First-principles data

Compound, Symmetry, Functional, Energy offset between the first and second valence bands [eV]
monoclinic NaTlHgS2, "C2/m, #12", r2SCAN+rVV10, 0.33
K2SnBr4, P21212, r2SCAN+rVV10, 0.41